cobalt boride (Co5B16) (Pmma) by r²SCAN → cell volume per atom 7.2 Å^3/atom